Simulation summary

According to r2SCAN+rVV10, rhombohedral BSe in R-3m has a mean on site force constant (B) of 272 N/m and a mean on site force constant (Se) of 222 N/m. At the r2SCAN+rVV10 level, monoclinic B$_2$Se$_7$Tl$_2$ in C2/c shows a mean on site force constant (Tl) of 24 N/m, a mean on site force constant (B) of 220 N/m and a mean on site force constant (Se) of 146 N/m. At the r2SCAN+rVV10 level, monoclinic As$_2$O$_3$ in P2$_1$ shows a mean on site force constant (As) of 377 N/m and a mean on site force constant (O) of 235 N/m. At the r2SCAN+rVV10 level, Rb2WS4 in Pnma shows a mean on site force constant (Rb) of 27 N/m, a mean on site force constant (W) of 569 N/m and a mean on site force constant (S) of 151 N/m. According to DFT (r2SCAN), orthorhombic B$_2$Ir$_2$Sr in Fddd has a mean on site force constant (Sr) of 97 N/m, a mean on site force constant (Ir) of 305 N/m and a mean on site force constant (B) of 193 N/m. At the DFT (r2SCAN) level, Cu3TaTeSe2S in Cm shows a mean on site force constant (Cu) of 73 N/m, a mean on site force constant (Ta) of 365 N/m, a mean on site force constant (Te) of 142 N/m, a mean on site force constant (Se) of 148 N/m and a mean on site force constant (S) of 163 N/m. At the DFT (r2SCAN) level, monoclinic MgO$_4$Te in P2/c shows a mean on site force constant (Mg) of 159 N/m, a mean on site force constant (Te) of 747 N/m and a mean on site force constant (O) of 259 N/m. At the DFT (r2SCAN) level, Mg2ZnO3 in P-3m1 shows a mean on site force constant (Mg) of 185 N/m, a mean on site force constant (Zn) of 144 N/m and a mean on site force constant (O) of 181 N/m. According to DFT (r2SCAN), YPdIn in P-62m has a mean on site force constant (Y) of 83 N/m, a mean on site force constant (Pd) of 80 N/m and a mean on site force constant (In) of 96 N/m. At the DFT (r2SCAN) level, Gd2Si2O7 in C2/m shows a mean on site force constant (Gd) of 238 N/m, a mean on site force constant (Si) of 711 N/m and a mean on site force constant (O) of 291 N/m. According to r2SCAN+rVV10, HgCdTe2 in Pnma has a mean on site force constant (Hg) of 69 N/m, a mean on site force constant (Cd) of 74 N/m and a mean on site force constant (Te) of 94 N/m. According to DFT (r2SCAN), monoclinic Cs$_2$HAsO$_4$·2H$_2$O in P2$_1$/c has a mean on site force constant (Cs) of 33 N/m, a mean on site force constant (H) of 238 N/m, a mean on site force constant (As) of 797 N/m and a mean on site force constant (O) of 352 N/m.